DFT results

At the rev-vdW-DF2 level, NbWTe4 (P-6m2, #187) (ε_[1-100] = -1%, uniaxial) shows a mean ε_trans of 0.279 %.
At the DFT (PBE) level, Au4MnO4 (I-42m, #121) (ε_[001] = -1.5%, uniaxial) shows a mean ε_trans of 0.597 %.
At the DFT (PBE) level, 2H-aluminum nitride (ε_[0001] = -0.8%, uniaxial) shows a mean ε_trans of 0.164 %.
According to PBE+D3(BJ), Bi2Pd (I4/mmm, #139) (ε_[110] = -1.2%, uniaxial) has a mean ε_trans of 0.474 %.